Calculated properties

Task: estimate the r2SCAN+U result for FeP2O7 in P2_1, monoclinic.
Answer: field gradient Vzz (Fe) -1.66 ×10²¹ V/m² and field gradient's asymmetry (Fe) 0.53

Q: What does r²SCAN give for CaLa3Ru in Pm-3m?
A: The field gradient Vzz (Ca) is 0.00 ×10²¹ V/m², the field gradient Vzz (La) is 2.74 ×10²¹ V/m², the field gradient's asymmetry (La) is 0.00, the quadrupole coupling size (La) is 13.7 MHz, the highest NQR line (La) is 2.93 MHz and the field gradient Vzz (Ru) is 0.00 ×10²¹ V/m².

Q: What does r2SCAN+rVV10 give for La5PtTe2 in Pbam, orthorhombic?
A: The field gradient Vzz (Te) is -3.11 ×10²¹ V/m² and the field gradient's asymmetry (Te) is 0.59.

Q: What does r2SCAN+rVV10 give for Fr2Ag2TiSe4 in C222?
A: The field gradient Vzz (Se) is 9.04 ×10²¹ V/m² and the field gradient's asymmetry (Se) is 0.71.

Task: estimate the r2SCAN+U result for PbZnMnF6 in P-31c, trigonal.
Answer: field gradient Vzz (Pb) -3.06 ×10²¹ V/m², field gradient's asymmetry (Pb) 0.00, field gradient Vzz (Zn) 0.70 ×10²¹ V/m², field gradient's asymmetry (Zn) 0.00, quadrupole coupling size (Zn) 2.07 MHz and highest NQR line (Zn) 0.620 MHz

Task: estimate the r2SCAN+rVV10 result for MgTe2F10 in Ibam, orthorhombic.
Answer: field gradient Vzz (Mg) 1.48 ×10²¹ V/m², field gradient's asymmetry (Mg) 0.45, quadrupole coupling size (Mg) 7.10 MHz, highest NQR line (Mg) 2.06 MHz, field gradient Vzz (Te) -44.4 ×10²¹ V/m² and field gradient's asymmetry (Te) 0.01

Q: What does r2SCAN+rVV10 give for Pb2Np3S8 in C2/m, monoclinic?
A: The field gradient Vzz (Pb) is 9.34 ×10²¹ V/m² and the field gradient's asymmetry (Pb) is 0.62.

Q: What does r²SCAN give for Mg3Ni2In in Fd-3m, cubic?
A: The field gradient Vzz (Mg) is -1.53 ×10²¹ V/m², the field gradient's asymmetry (Mg) is 0.33, the quadrupole coupling size (Mg) is 7.34 MHz, the highest NQR line (Mg) is 2.16 MHz, the field gradient Vzz (Ni) is -1.84 ×10²¹ V/m² and the field gradient's asymmetry (Ni) is 0.00.